Within rev-vdW-DF2, the reaction Al(C2H5)3* → Al(C2H5)2* + C2H5* on Al-terminated γ-TiAl(110) precovered with 8.8 Cl per nm² (1.37 nm² cell) (remark: this method missed its lab check on clean surfaces' barriers; the surface itself rearranges; counts from the reactant's rearranged layer; the top may be too high, as its layer is in a higher form than the reactant's; the search may have missed a lower arrangement of the layer; may include a further rebuilding of the surface; the layer is metastable; it binds differently on the clean surface) is found to have a ΔΔE_TS (covered − clean, each vs. gas phase) of 0.88 eV.
the Si2Cl6* → 2 SiCl3* reaction on silicon-terminated tetragonal MoSi2(112) precovered with 6.5 chlorine atoms per nm² (simulation cell of 1.24 nm² in the surface plane) was studied in optB88-vdW//rev-vdW-DF2 (remark: the same calculation in rev-vdW-DF2 missed its lab check on clean surfaces' barriers; the surface itself rearranges; the layer rearranges into a higher form than its reference, and a lower one may exist; may include a further rebuilding of the surface; a lower path, on which other bonds change too, may exist; the clean surface's value is doubtful), where its ΔΔE_TS (covered − clean, each vs. gas phase) equals 3.11 eV.